Q: What does HSE06 give for vacant O site near the boundary between SiO2 and GaN(1-100) (4.3 Å into the amorphous SiO2 from interface 2, at a site bonded to 2 Si, Fermi level at the VBM of GaN, against O2 molecules) (remark: one site in one model; not converged with the cell's size; not checked against measurements)?
A: The formation energy of the defect with charge q = +2 is 0.59 eV.